RbAgH2I4 (space group I222, orthorhombic) by HISS (remark: without LO-TO splitting) -> highest optical phonon frequency at Γ 668 cm-1
Pd-Cu compound Pd3Cu (space group Pm-3m, cubic) by DFT-r2SCAN (remark: without LO-TO splitting) -> highest optical phonon frequency at Γ 229 cm-1